Simulation summary

Q: What does DFT-r2SCAN give for the (100) face of Pd-Ni compound Pd₂Ni (I4/mmm) (6.8 Å slab)?
A: The net magnetic moment μ is 0.60 μB per atom.

Q: What does MS1 give for HfTaCrN3 (C2/m)?
A: The net magnetic moment μ is 0.37 μB per atom.

Q: What does DFT-HSE06 give for Rb₂MoWBr₁₂ (rubidium molybdenum tungsten bromide) (R-3m)?
A: The net magnetic moment μ is 0.12 μB per atom.

Task: estimate the DFT-r2SCAN result for the (11-20) face of RbIrPoO₆ (P312) (5.5 Å slab) (remark: doubtful).
Answer: net magnetic moment μ 0.00 μB per atom

Task: estimate the DFT-r2SCAN result for the (110) face of Mn-Fe-Pt-Ni compound MnFe₂PtNi₂ (P4mm) (3.7 Å slab) (remark: not the ground state).
Answer: net magnetic moment μ 2.02 μB per atom

Q: What does DFT-HSE06 give for the (100) surface of U3O8 (Cmmm) (10.4 Å film)?
A: The net magnetic moment μ is 0.18 μB per atom.

Q: What does DFT-HSE06 give for the Co-Ni compound Co₄Ni (Immm)?
A: The net magnetic moment μ is 1.68 μB per atom.

Task: estimate the MS-B86bl result for the (100) face of VBiO₃ (vanadium bismuth oxide) (Pnma) (11.2 Å slab).
Answer: net magnetic moment μ 0.40 μB per atom

Task: estimate the DFT-PBEsol result for the (10-11) face of Ti-Pd-Sn compound Ti₂Pd₂Sn (R-3m) (7.4 Å slab).
Answer: net magnetic moment μ 0.25 μB per atom

Q: What does HSEsol give for SrEuMg2Bi4 (Cmcm)?
A: The net magnetic moment μ is 0.87 μB per atom.

Task: estimate the DFT-PBEsol result for the (110) face of Pu-In compound PuIn (P4/mmm) (13.2 Å slab).
Answer: net magnetic moment μ 2.82 μB per atom

Q: What does N12 give for the Ni-Al-Ag-Cu compound Ni₁₂AlAgCu₂ (P-1)?
A: The net magnetic moment μ is 0.24 μB per atom.

Task: estimate the DFT (LDA) result for the Zr-Nb-Mn compound ZrNbMn₂ (P4/mmm).
Answer: net magnetic moment μ 0.00 μB per atom

Q: What does DFT-r2SCAN give for a (001)-oriented film of V-Fe-Pt compound VFe₂Pt₂ (~8 Å thick ({110} of the parent tetragonal lattice), outermost Pt replaced by Pd) (remark: doubtful)?
A: The net magnetic moment μ is 0.84 μB per atom.

Task: estimate the DFT-PBEsol result for the (100) face of epsilon-HFeO₂ (Pmn2₁) (8.3 Å slab).
Answer: net magnetic moment μ 0.91 μB per atom

Q: What does DFT-HSE06 give for RhMnNi₂Se₈ (rhodium manganese nickel selenide) (C2/m) (remark: not the ground state)?
A: The net magnetic moment μ is 0.24 μB per atom.

Task: estimate the DFT-PBEsol result for the (101) surface of Co5Ga4Al (P4/mmm) (11.1 Å film).
Answer: net magnetic moment μ 0.17 μB per atom

Task: estimate the rVV10 result for HfTiVSe₆ (hafnium titanium vanadium selenide) (Cm).
Answer: net magnetic moment μ 0.14 μB per atom

Task: estimate the DFT (LDA) result for PtSn₂V₂Se₁₀ (platinum tin vanadium selenide) (Cm).
Answer: net magnetic moment μ 0.12 μB per atom

Q: What does DFT-HSE06 give for KGdS₂ (potassium gadolinium sulfide) (R-3m)?
A: The net magnetic moment μ is 1.75 μB per atom.

Task: estimate the DFT-r2SCAN result for Fe5C2 (C2/c).
Answer: net magnetic moment μ 1.62 μB per atom

Q: What does vdW-DF2 give for the (010) face of HfTi₂VO₈ (hafnium titanium vanadium oxide) (Immm) (9.8 Å slab)?
A: The net magnetic moment μ is 0.08 μB per atom.

Q: What does LDA+U give for chromium(III) oxychloride (CrOCl) (Pmmn)?
A: The net magnetic moment μ is 1.00 μB per atom.

Task: estimate the HSE12s result for a (11-20)-oriented film of LaFe₂Si (lanthanum iron silicide) (around 8 Å in thickness, indices relative to the ordered structure's axes, outermost Fe exchanged for Ni).
Answer: net magnetic moment μ 0.82 μB per atom